Relaxed structures from a DFT study of interstitial H near the interface of SiO2 on Si0.5Ge0.5(001) strained to Si

They can include metastable forms and reference structures, such as a clean host or a free molecule. Learned potentials proposed many of the starting structures, and made any amorphous part.

A periodic cell (Ge44H7O69Si89, net moment 1 μB), relaxed in r2SCAN:
209
Lattice="10.8886 0 0 0 10.8886 0 0.5626 0.159 30.5215" pbc="T T T"
O 2.807 8.217 0.007
O 8.36 2.688 0.25
Si 1.662 7.149 0.55
Si 4.357 4.183 0.635
Si 3.887 9.337 0.582
Si 1.264 1.3 0.662
Si 9.032 9.123 0.708
Si 7.259 1.569 0.757
Si 9.418 3.811 0.839
Si 7.408 7.361 0.76
Si 2.82 0.083 1.907
Si 2.791 5.47 1.894
Ge 10.919 8.255 1.881
Ge 5.694 2.822 2.041
Si 8.281 5.52 1.993
Ge 5.536 8.228 1.97
Si 8.238 10.837 2.117
Ge 0.078 2.663 2.178
H 2.598 8.34 2.419
Si 1.687 9.373 3.2
Ge 4.214 1.396 3.35
Si 1.535 4.099 3.384
Ge 4.222 6.74 3.385
Ge 9.703 6.805 3.414
Ge 9.658 1.213 3.542
Si 7.045 4.13 3.465
Si 6.855 9.544 3.48
Si 2.884 2.765 4.785
Ge 0.176 5.411 4.842
Si 8.301 8.193 4.793
Si 8.352 2.727 4.856
Ge 5.6 5.39 4.863
Si 2.92 8.151 4.861
Ge 0.219 10.718 4.862
Ge 5.52 10.894 4.872
Ge 1.552 1.342 6.194
Ge 6.968 1.381 6.244
Si 4.203 4.062 6.245
Si 9.68 4.062 6.246
Ge 6.997 6.811 6.234
Ge 1.56 6.8 6.257
Si 4.184 9.519 6.277
Si 9.636 9.484 6.251
Si 8.323 5.398 7.631
Si 8.308 10.859 7.64
Ge 0.172 2.723 7.652
Ge 5.593 2.757 7.67
Si 2.884 5.401 7.661
Ge 5.608 8.198 7.66
Ge 11.027 8.164 7.662
Si 2.849 10.864 7.652
Ge 4.197 1.351 9.039
Ge 9.646 1.343 9.064
Si 1.562 4.053 9.059
Si 6.996 4.087 9.062
Ge 4.216 6.799 9.069
Ge 9.66 6.752 9.053
Si 1.517 9.523 9.053
Si 6.981 9.538 9.065
Si 8.316 8.158 10.417
Si 2.903 2.736 10.468
Si 8.317 2.749 10.478
Ge 5.618 5.411 10.483
Ge 11.052 5.366 10.462
Si 2.864 8.203 10.46
Ge 11.034 10.839 10.486
Ge 5.572 10.878 10.459
Si 9.612 9.475 11.831
Ge 1.572 1.349 11.868
Ge 6.928 1.396 11.883
Si 4.236 4.068 11.881
Si 9.676 4.058 11.892
Ge 1.555 6.769 11.853
Ge 7.017 6.808 11.885
Si 4.184 9.563 11.866
Ge 10.974 8.108 13.219
Ge 5.595 8.239 13.216
Si 8.232 10.799 13.185
Ge 11.081 2.721 13.278
Si 2.925 5.409 13.269
Si 8.356 5.41 13.299
Si 2.879 10.881 13.334
Ge 5.577 2.789 13.384
Ge 9.614 1.242 14.514
Ge 4.28 6.845 14.64
Si 1.472 9.435 14.564
Si 1.603 4.072 14.665
Si 6.926 9.536 14.683
Ge 4.186 1.391 14.832
Si 7.034 4.144 14.756
Ge 9.656 6.774 14.772
Si 10.949 10.715 15.868
Si 8.388 2.654 15.979
Si 2.814 8.163 15.981
Ge 11.142 5.381 16.107
Ge 5.831 5.708 16.134
Si 8.281 8.234 16.09
Si 3.038 2.992 16.226
Ge 5.63 10.884 16.189
O 1.099 0.887 16.565
Si 10.096 3.601 17.259
Si 7.33 1.161 17.434
Si 4.248 4.596 17.369
Si 1.844 6.575 17.41
Si 3.988 9.601 17.367
Si 9.456 9.749 17.38
Si 0.824 1.993 17.72
O 2.317 2.645 17.716
Ge 6.96 7.183 17.785
O 3.083 5.628 17.921
O 8.427 10.923 17.925
H 3.073 10.553 18.057
O 5.032 3.963 18.647
H 9.671 3.987 18.617
O 6.829 2.002 18.741
O 1.132 7.202 18.733
O 10.017 8.956 18.705
Si 5.352 8.556 18.895
O 0.356 1.18 19.039
Si 6.344 3.401 19.398
O 7.567 4.476 19.425
O 9.617 6.409 19.479
Si 10.658 7.665 19.461
Si 8.033 6.028 19.662
O 5.95 9.853 19.732
O 4.768 7.53 20.044
Si 10.95 1.232 20.625
O 5.879 3.11 20.901
O 9.357 1.177 20.976
O 11.062 8.137 20.954
O 0.695 2.611 21.149
O 7.759 6.332 21.247
Si 5.657 10.415 21.23
O 4.664 0.797 21.292
O 0.727 10.78 21.262
O 3.281 2.988 21.502
Si 4.733 2.352 21.745
Si 4.575 7.676 21.652
O 7.059 10.904 21.84
O 1.603 4.979 21.898
Si 10.953 9.443 21.904
O 3.049 7.282 22.006
Si 8.615 0.266 22.107
Si 1.801 3.358 22.052
O 4.953 9.205 22.057
O 9.372 9.724 22.148
O 5.53 6.674 22.474
Si 7.027 6.114 22.684
Si 2.343 6.08 22.827
O 7.004 4.555 23.142
O 5.216 2.536 23.283
O 0.8 9.166 23.306
O 8.759 1.002 23.53
O 1.536 2.826 23.552
O 3.489 5.248 23.611
O 1.359 6.692 23.945
O 7.71 6.974 23.875
Si 6.217 3.509 24.111
H 1.986 3.233 24.3
Si 0.674 8.057 24.471
O 10.027 7.728 24.756
Si 8.106 1.216 24.985
O 7.22 2.57 24.958
O 5.356 4.378 25.173
Si 3.932 5.127 25.152
Si 8.587 7.219 25.212
O 7.204 10.799 25.372
O 2.76 4.208 25.805
O 4.047 6.587 25.822
O 1.349 8.607 25.813
O 9.33 1.429 26.018
O 8.713 5.814 26.025
O 7.971 8.376 26.173
O 5.452 8.845 26.202
Si 6.898 9.572 26.397
H 2.794 10.614 26.364
O 0.776 2.67 26.631
Si 4.558 7.678 26.908
Si 2.139 9.44 26.952
Si 10.173 2.233 27.13
Si 2.045 3.554 27.099
O 9.383 3.613 27.477
Si 8.979 5.189 27.495
O 3.269 8.419 27.549
O 3.136 2.615 27.829
O 5.292 4.168 27.931
O 6.954 10.229 27.882
O 5.434 6.85 28.004
O 1.616 4.754 28.076
O 1.097 9.948 28.088
O 10.194 6.04 28.185
O 5.386 1.474 28.295
O 7.616 5.346 28.346
O 10.368 1.198 28.367
Si 4.567 2.843 28.54
Si 6.029 5.463 28.597
Si 6.189 0.241 28.988
Si 0.591 5.535 29.045
Si 11.005 10.769 29.081
O 1.439 6.716 29.742
O 9.863 9.766 29.66
O 5.167 10.163 29.784
H 7.673 7.267 29.855
O 7.271 0.924 29.97
H 2.312 2.351 30.131
O 4.378 3.174 30.121
O 10.907 4.491 30.128
O 5.744 5.407 30.2
O 0.907 0.336 30.414

A periodic cell (Ge44H7O69Si89, charge -1), relaxed in r2SCAN:
209
Lattice="10.8886 0 0 0 10.8886 0 0.5626 0.159 30.5215" pbc="T T T"
O 2.885 8.114 0.117
O 8.388 2.631 0.248
Si 4.442 4.05 0.59
Si 1.715 7.036 0.579
Si 3.957 9.276 0.613
Si 1.386 1.252 0.743
Si 7.613 7.337 0.698
Si 7.296 1.497 0.763
Si 9.461 3.743 0.841
Si 9.232 9.093 0.762
Si 2.781 5.227 1.727
Ge 5.692 8.147 1.84
Si 8.346 5.48 1.983
Ge 0.212 8.208 1.997
Si 2.85 10.843 2.022
Ge 5.755 2.759 2.062
Si 8.279 10.77 2.12
Ge 0.087 2.578 2.196
Ge 4.426 6.425 2.955
Ge 4.234 1.374 3.375
Si 1.527 4.055 3.38
Ge 9.726 6.786 3.433
Si 7.04 4.151 3.459
Si 6.852 9.491 3.466
Si 1.466 9.607 3.47
Ge 9.566 1.255 3.589
H 3.543 7.524 3.987
Si 2.88 2.757 4.788
Ge 5.563 5.395 4.795
Si 8.301 8.185 4.796
Si 8.315 2.779 4.863
Ge 0.194 5.399 4.851
Ge 0.111 10.83 4.947
Ge 5.535 10.873 4.87
Si 2.691 8.428 5.025
Ge 1.535 1.39 6.238
Ge 6.949 1.399 6.245
Si 4.172 4.096 6.226
Ge 6.937 6.826 6.202
Si 9.663 4.09 6.261
Ge 1.509 6.831 6.283
Si 9.593 9.487 6.283
Si 4.153 9.613 6.33
Si 2.866 5.436 7.645
Si 8.275 5.423 7.611
Ge 5.577 8.232 7.641
Si 8.276 10.879 7.648
Ge 0.154 2.77 7.673
Ge 5.562 2.784 7.653
Ge 10.99 8.176 7.683
Si 2.83 10.918 7.697
Ge 4.147 1.43 9.07
Ge 9.622 1.369 9.068
Si 1.534 4.115 9.064
Si 6.964 4.11 9.054
Ge 4.191 6.832 9.064
Ge 9.587 6.79 9.063
Si 1.491 9.546 9.061
Si 6.93 9.577 9.068
Si 8.261 8.203 10.426
Si 2.867 2.816 10.49
Si 8.288 2.775 10.47
Ge 5.587 5.437 10.472
Ge 11.005 5.41 10.456
Si 2.839 8.234 10.462
Ge 5.527 10.922 10.452
Ge 11.008 10.865 10.486
Ge 1.524 6.799 11.85
Si 9.578 9.509 11.832
Ge 1.546 1.385 11.861
Ge 6.897 1.424 11.877
Si 4.206 4.123 11.9
Si 9.644 4.088 11.884
Ge 6.975 6.836 11.883
Si 4.149 9.598 11.861
Ge 10.947 8.14 13.213
Ge 5.562 8.273 13.212
Si 8.201 10.833 13.187
Ge 11.05 2.752 13.27
Si 8.324 5.436 13.289
Si 2.893 5.451 13.282
Si 2.848 10.912 13.327
Ge 5.548 2.82 13.382
Ge 9.586 1.275 14.515
Ge 4.245 6.892 14.647
Si 1.442 9.468 14.561
Si 1.573 4.099 14.662
Si 6.895 9.564 14.682
Ge 4.156 1.418 14.831
Si 7.006 4.17 14.75
Ge 9.628 6.799 14.762
Si 10.917 10.741 15.864
Si 8.357 2.682 15.98
Si 2.782 8.206 15.986
Ge 11.111 5.406 16.101
Ge 5.799 5.731 16.12
Si 8.254 8.258 16.08
Si 3.007 3.018 16.221
Ge 5.6 10.909 16.191
O 1.074 0.898 16.575
Si 10.069 3.624 17.257
Si 7.303 1.179 17.428
Si 4.219 4.622 17.358
Si 1.821 6.599 17.393
Si 3.965 9.625 17.384
Si 9.426 9.77 17.374
Si 0.796 2.015 17.714
O 2.288 2.669 17.718
Ge 6.938 7.192 17.767
O 3.059 5.656 17.92
O 8.401 10.944 17.93
H 3.069 10.571 18.108
O 5 3.984 18.642
H 9.657 3.999 18.623
O 6.796 2.013 18.742
O 1.109 7.223 18.721
O 9.986 8.975 18.706
Si 5.34 8.553 18.889
O 11.216 1.206 19.04
Si 6.31 3.414 19.387
O 7.536 4.484 19.423
Si 10.631 7.675 19.44
O 9.594 6.416 19.456
Si 8.009 6.037 19.64
O 5.952 9.837 19.742
O 4.774 7.518 20.046
Si 10.93 1.224 20.623
O 5.843 3.12 20.892
O 11.042 8.123 20.941
O 9.341 1.16 20.991
O 0.675 2.59 21.179
O 7.756 6.337 21.234
Si 5.657 10.393 21.238
O 0.715 10.765 21.24
O 4.67 0.779 21.301
O 3.263 2.941 21.543
Si 4.583 7.653 21.651
Si 4.732 2.333 21.752
O 1.604 4.954 21.883
Si 10.952 9.428 21.889
O 7.056 10.873 21.862
O 3.057 7.254 22.003
Si 8.611 0.242 22.122
Si 1.784 3.336 22.073
O 4.951 9.182 22.067
O 9.376 9.705 22.162
O 5.536 6.649 22.48
Si 7.041 6.098 22.672
Si 2.343 6.051 22.814
O 7.036 4.533 23.123
O 5.245 2.513 23.281
O 0.827 9.15 23.277
O 8.754 0.967 23.549
O 1.503 2.838 23.582
O 3.478 5.211 23.605
O 1.345 6.662 23.919
O 7.733 6.952 23.863
Si 6.248 3.493 24.099
H 1.966 3.241 24.324
Si 0.695 8.043 24.444
O 10.043 7.75 24.74
Si 8.127 1.2 25.012
O 7.24 2.556 24.965
O 5.385 4.383 25.14
Si 3.95 5.111 25.139
Si 8.617 7.199 25.195
O 7.236 10.79 25.445
O 2.801 4.191 25.827
O 4.06 6.581 25.785
O 1.407 8.576 25.771
O 9.377 1.425 26.008
O 8.779 5.789 25.989
O 7.99 8.335 26.171
O 5.476 8.815 26.195
H 2.869 10.569 26.312
Si 6.923 9.528 26.429
O 0.818 2.674 26.653
Si 4.579 7.645 26.894
Si 2.187 9.417 26.912
Si 10.213 2.222 27.134
Si 2.095 3.543 27.131
O 9.405 3.593 27.464
Si 9.018 5.17 27.47
O 3.293 8.389 27.543
O 3.178 2.582 27.843
O 5.343 4.109 27.852
O 6.968 10.105 27.946
O 5.441 6.794 27.976
O 1.124 9.948 28.007
O 5.452 1.38 28.128
O 1.682 4.751 28.109
O 10.237 6.008 28.161
O 7.642 5.337 28.29
O 10.401 1.183 28.363
Si 4.665 2.756 28.461
Si 6.055 5.403 28.553
Si 6.19 0.199 28.979
Si 0.614 5.512 29.058
Si 11.109 10.781 29.061
O 10.015 9.784 29.719
O 1.399 6.73 29.773
H 7.906 7.25 29.784
O 5.095 10.215 29.8
O 7.25 0.916 29.954
O 4.626 2.986 30.054
O 10.924 4.443 30.108
O 5.777 5.319 30.146
O 1.128 0.378 30.291
H 2.545 2.41 30.375

A periodic cell (Ge44H7O69Si89, net moment 1 μB), relaxed in r2SCAN:
209
Lattice="10.8886 0 0 0 10.8886 0 0.5626 0.159 30.5215" pbc="T T T"
O 2.849 8.157 0.148
O 8.363 2.661 0.267
Si 4.384 4.102 0.609
Si 1.681 7.075 0.585
Si 3.927 9.318 0.633
Si 1.311 1.284 0.67
Si 7.494 7.339 0.73
Si 9.124 9.092 0.716
Si 7.268 1.531 0.769
Si 9.432 3.78 0.848
Si 2.783 5.345 1.837
Ge 5.617 8.185 1.938
Si 2.791 0.024 1.976
Si 8.305 5.5 2
Ge 0.105 8.226 1.953
Ge 5.705 2.787 2.065
Si 8.27 10.799 2.118
Ge 0.091 2.627 2.183
Ge 4.211 6.676 3.256
Ge 4.209 1.373 3.371
Si 1.519 4.077 3.395
Ge 9.719 6.777 3.436
Si 1.415 9.607 3.364
Si 7.023 4.151 3.467
Si 6.87 9.525 3.48
Ge 9.6 1.262 3.554
H 3.995 9.348 3.573
Si 3.11 8.419 4.49
Si 2.881 2.761 4.798
Ge 5.547 5.404 4.832
Si 8.309 8.184 4.803
Si 8.341 2.788 4.865
Ge 0.235 5.446 4.881
Ge 0.115 10.802 4.937
Ge 5.558 10.906 4.894
Ge 1.713 6.943 6.106
Ge 1.538 1.372 6.221
Ge 6.983 1.415 6.248
Si 4.181 4.081 6.247
Si 9.695 4.104 6.244
Ge 6.954 6.821 6.215
Si 4.18 9.549 6.269
Si 9.609 9.47 6.29
Si 8.303 5.418 7.62
Si 2.85 5.455 7.622
Ge 0.192 8.137 7.615
Ge 0.161 2.753 7.669
Ge 5.582 2.776 7.669
Ge 5.575 8.214 7.663
Si 2.832 10.863 7.66
Si 8.294 10.872 7.658
Ge 4.178 1.37 9.029
Si 1.56 4.095 9.043
Ge 9.657 6.782 9.02
Si 1.498 9.522 9.049
Ge 9.641 1.356 9.07
Si 6.987 4.101 9.059
Ge 4.197 6.799 9.063
Si 6.956 9.551 9.063
Si 8.311 8.175 10.407
Si 2.888 2.762 10.463
Si 8.306 2.759 10.481
Ge 5.608 5.423 10.484
Ge 11.036 5.388 10.451
Si 2.854 8.211 10.461
Ge 11.029 10.848 10.489
Ge 5.55 10.895 10.46
Ge 1.541 6.78 11.849
Si 9.601 9.487 11.829
Ge 1.566 1.363 11.861
Ge 6.914 1.407 11.881
Si 4.227 4.08 11.88
Si 9.667 4.074 11.885
Ge 7.013 6.821 11.875
Si 4.169 9.573 11.865
Ge 10.962 8.117 13.221
Ge 5.589 8.249 13.211
Si 8.22 10.81 13.185
Ge 11.071 2.732 13.274
Si 2.913 5.42 13.269
Si 8.346 5.42 13.297
Si 2.867 10.893 13.334
Ge 5.564 2.797 13.387
Ge 9.605 1.253 14.511
Ge 4.271 6.856 14.636
Si 1.462 9.444 14.563
Si 1.594 4.079 14.663
Si 6.917 9.543 14.683
Ge 4.175 1.397 14.835
Si 7.025 4.151 14.753
Ge 9.646 6.781 14.771
Si 10.937 10.723 15.867
Si 8.378 2.661 15.98
Si 2.805 8.172 15.98
Ge 11.133 5.386 16.106
Ge 5.821 5.713 16.13
Si 8.27 8.239 16.091
Si 3.026 2.996 16.23
Ge 5.619 10.888 16.192
O 1.087 0.892 16.568
Si 10.085 3.607 17.26
Si 7.321 1.165 17.434
Si 4.239 4.601 17.368
Si 1.837 6.581 17.406
Si 3.979 9.602 17.373
Si 9.446 9.753 17.381
Si 0.81 1.997 17.723
O 2.303 2.651 17.721
Ge 6.952 7.182 17.784
O 3.076 5.635 17.92
O 8.418 10.928 17.925
H 3.066 10.555 18.066
O 5.023 3.969 18.647
H 9.663 3.995 18.618
O 6.818 2.005 18.741
O 1.124 7.208 18.728
O 10.007 8.96 18.706
Si 5.346 8.55 18.897
O 11.226 1.183 19.04
Si 6.334 3.403 19.398
O 7.558 4.476 19.426
O 9.609 6.411 19.474
Si 10.65 7.666 19.457
Si 8.026 6.027 19.661
O 5.947 9.845 19.735
O 4.769 7.52 20.047
Si 10.942 1.226 20.629
O 5.867 3.11 20.901
O 9.352 1.17 20.993
O 11.057 8.131 20.951
O 0.691 2.602 21.154
O 7.758 6.329 21.248
Si 5.656 10.404 21.234
O 4.667 0.788 21.297
O 0.724 10.772 21.257
O 3.276 2.97 21.519
Si 4.577 7.664 21.655
Si 4.732 2.342 21.752
O 7.059 10.886 21.846
O 1.604 4.968 21.89
Si 10.955 9.435 21.904
O 3.05 7.27 22.007
Si 8.613 0.252 22.12
Si 1.795 3.349 22.058
O 4.952 9.193 22.061
O 9.376 9.714 22.159
O 5.532 6.661 22.479
Si 7.031 6.105 22.686
Si 2.34 6.067 22.822
O 7.013 4.545 23.144
O 5.226 2.524 23.285
O 0.813 9.157 23.3
O 8.746 0.978 23.549
O 1.519 2.83 23.561
O 3.482 5.233 23.612
O 1.348 6.676 23.935
O 7.717 6.964 23.876
Si 6.225 3.5 24.113
H 1.969 3.237 24.308
Si 0.681 8.048 24.465
O 10.032 7.739 24.757
Si 8.106 1.206 25.007
O 7.221 2.562 24.97
O 5.359 4.374 25.166
Si 3.932 5.12 25.15
Si 8.597 7.21 25.211
O 7.209 10.795 25.426
O 2.764 4.209 25.819
O 4.048 6.581 25.815
O 1.376 8.585 25.802
O 9.344 1.426 26.022
O 8.738 5.802 26.015
O 7.975 8.355 26.181
O 5.457 8.824 26.211
H 2.836 10.582 26.341
Si 6.903 9.546 26.425
O 0.786 2.675 26.647
Si 4.562 7.657 26.914
Si 2.163 9.425 26.938
Si 10.183 2.228 27.138
Si 2.061 3.55 27.116
O 9.387 3.603 27.483
Si 8.993 5.18 27.49
O 3.276 8.4 27.565
O 3.153 2.595 27.823
O 5.315 4.135 27.907
O 6.948 10.155 27.932
O 5.428 6.818 28.007
O 1.647 4.746 28.11
O 1.114 9.953 28.055
O 5.414 1.425 28.218
O 10.213 6.026 28.177
O 7.625 5.34 28.331
O 10.377 1.191 28.372
Si 4.605 2.795 28.5
Si 6.039 5.431 28.587
Si 6.178 0.215 28.994
Si 0.597 5.524 29.057
Si 11.042 10.767 29.07
O 9.921 9.754 29.669
O 1.415 6.723 29.772
H 7.778 7.237 29.822
O 5.111 10.198 29.813
O 7.25 0.916 29.975
O 4.468 3.071 30.092
O 10.901 4.477 30.129
H 2.347 2.388 30.178
O 5.754 5.355 30.188
O 0.975 0.335 30.38

A periodic cell (Ge44H7O69Si89, charge +1), relaxed in r2SCAN:
209
Lattice="10.8886 0 0 0 10.8886 0 0.5626 0.159 30.5215" pbc="T T T"
O 8.357 2.693 0.224
O 2.89 8.105 0.162
Si 1.643 7.086 0.519
Si 4.388 4.036 0.555
Si 3.92 9.325 0.603
Si 1.323 1.264 0.697
Si 7.27 1.558 0.735
Si 7.536 7.357 0.738
Si 9.166 9.119 0.731
Si 9.429 3.799 0.822
Si 2.581 5.167 1.638
Ge 5.685 8.316 1.891
Si 8.313 5.509 1.997
Ge 0.152 8.232 1.963
Si 2.817 10.893 1.988
Ge 5.719 2.805 2.062
Si 8.295 10.846 2.091
Ge 0.065 2.617 2.162
H 3.603 6.049 2.463
Ge 4.226 1.385 3.361
Si 1.487 4.046 3.409
Ge 9.718 6.801 3.427
Si 1.496 9.573 3.416
Si 7.027 4.174 3.47
Si 6.919 9.6 3.501
Ge 9.606 1.267 3.574
Ge 4.491 7.05 3.562
Si 2.896 2.764 4.787
Si 8.329 8.21 4.801
Si 2.852 8.251 4.814
Ge 5.546 0.033 4.886
Si 8.322 2.78 4.865
Ge 0.172 5.413 4.857
Ge 5.628 5.419 4.917
Ge 0.153 10.82 4.932
Ge 1.555 1.395 6.235
Ge 1.573 6.817 6.237
Ge 6.972 1.416 6.268
Si 4.181 4.09 6.256
Si 9.671 4.079 6.27
Ge 7.027 6.861 6.276
Si 9.626 9.5 6.287
Si 4.18 9.557 6.268
Ge 0.166 2.753 7.678
Ge 5.588 2.789 7.675
Si 2.877 5.435 7.668
Si 8.333 5.42 7.657
Ge 0.157 8.183 7.66
Ge 5.589 8.229 7.665
Si 2.847 10.887 7.662
Si 8.301 10.881 7.658
Ge 4.192 1.381 9.047
Ge 9.645 1.36 9.082
Si 1.552 4.09 9.073
Si 6.993 4.111 9.078
Ge 4.216 6.818 9.083
Ge 9.672 6.781 9.065
Si 1.521 9.542 9.065
Si 6.964 9.568 9.076
Si 8.311 8.183 10.415
Si 2.894 2.763 10.471
Si 8.313 2.766 10.487
Ge 5.615 5.43 10.495
Ge 11.049 5.392 10.482
Si 2.864 8.222 10.47
Ge 5.564 10.906 10.47
Ge 11.034 10.854 10.496
Si 9.607 9.492 11.837
Ge 1.57 1.369 11.873
Ge 6.925 1.417 11.895
Si 4.231 4.085 11.89
Si 9.671 4.074 11.902
Ge 1.555 6.792 11.867
Ge 7.019 6.828 11.889
Si 4.18 9.583 11.874
Ge 10.967 8.123 13.226
Ge 5.595 8.255 13.218
Si 8.227 10.815 13.19
Ge 11.075 2.735 13.284
Si 2.921 5.424 13.276
Si 8.351 5.424 13.304
Si 2.874 10.898 13.339
Ge 5.571 2.804 13.393
Ge 9.61 1.254 14.52
Ge 4.28 6.858 14.642
Si 1.468 9.45 14.567
Si 1.6 4.083 14.67
Si 6.925 9.548 14.688
Ge 4.182 1.402 14.84
Si 7.031 4.156 14.761
Ge 9.653 6.784 14.778
Si 10.944 10.725 15.874
Si 8.383 2.664 15.984
Si 2.811 8.174 15.978
Ge 11.136 5.387 16.11
Ge 5.827 5.715 16.134
Si 8.278 8.243 16.093
Si 3.031 2.998 16.235
Ge 5.625 10.89 16.193
O 1.095 0.9 16.563
Si 10.091 3.607 17.267
Si 7.324 1.166 17.436
Si 4.243 4.604 17.371
Si 1.841 6.585 17.405
Si 3.983 9.606 17.371
Si 9.453 9.756 17.388
Si 0.816 1.995 17.728
O 2.309 2.652 17.723
Ge 6.958 7.185 17.782
O 3.08 5.639 17.916
O 8.422 10.93 17.924
H 3.068 10.559 18.059
O 5.025 3.971 18.648
H 9.664 3.997 18.621
O 6.816 2.004 18.739
O 1.127 7.214 18.724
O 10.009 8.96 18.711
Si 5.349 8.551 18.894
O 11.231 1.17 19.037
Si 6.334 3.402 19.399
O 7.559 4.473 19.421
O 9.613 6.406 19.463
Si 10.652 7.663 19.457
Si 8.031 6.023 19.653
O 5.95 9.843 19.733
O 4.768 7.517 20.036
Si 10.941 1.213 20.626
O 5.867 3.106 20.9
O 9.349 1.158 20.985
O 11.057 8.118 20.954
O 0.687 2.59 21.149
O 7.76 6.33 21.238
Si 5.653 10.399 21.232
O 4.663 0.783 21.293
O 0.719 10.759 21.26
O 3.274 2.962 21.517
Si 4.574 7.658 21.644
Si 4.731 2.336 21.748
O 1.601 4.958 21.878
Si 10.947 9.424 21.903
O 7.053 10.884 21.851
Si 1.791 3.339 22.05
O 3.048 7.262 21.996
Si 8.609 0.242 22.112
O 4.949 9.185 22.055
O 9.366 9.7 22.151
O 5.527 6.651 22.465
Si 7.028 6.1 22.67
Si 2.341 6.056 22.807
O 7.018 4.542 23.134
O 5.227 2.519 23.283
O 0.79 9.143 23.307
O 8.751 0.965 23.544
O 1.514 2.825 23.556
O 3.483 5.22 23.598
O 1.356 6.66 23.93
O 7.709 6.965 23.861
Si 6.23 3.496 24.102
H 1.985 3.224 24.293
Si 0.676 8.022 24.46
O 10.037 7.684 24.773
Si 8.11 1.203 24.997
O 7.227 2.56 24.964
Si 3.941 5.119 25.131
O 5.366 4.373 25.159
Si 8.584 7.19 25.198
O 7.214 10.796 25.436
O 2.779 4.212 25.823
O 4.055 6.582 25.798
O 1.369 8.56 25.801
O 9.348 1.421 26.017
O 8.679 5.777 26.008
O 7.979 8.343 26.173
O 5.461 8.828 26.211
H 2.832 10.571 26.309
Si 6.914 9.537 26.416
O 0.779 2.694 26.651
Si 4.562 7.657 26.896
Si 2.163 9.414 26.913
Si 10.179 2.229 27.128
Si 2.062 3.558 27.108
O 9.366 3.591 27.491
Si 8.962 5.164 27.475
O 3.279 8.399 27.556
O 3.141 2.593 27.831
O 5.314 4.122 27.888
O 6.968 10.126 27.939
O 5.42 6.813 27.998
O 1.125 9.951 28.042
O 5.421 1.391 28.141
O 1.656 4.757 28.111
O 10.189 6.018 28.144
O 10.384 1.195 28.37
Si 4.621 2.761 28.447
O 7.616 5.334 28.359
Si 6.024 5.424 28.569
Si 6.181 0.208 28.96
Si 0.582 5.548 29.014
Si 11.063 10.774 29.05
O 1.368 6.792 29.704
O 9.952 9.766 29.686
H 7.748 7.281 29.842
O 5.1 10.206 29.793
O 7.22 0.934 29.965
O 4.549 2.977 30.058
O 10.926 4.529 30.14
O 5.707 5.346 30.174
H 2.453 2.379 30.266
O 1.018 0.344 30.352
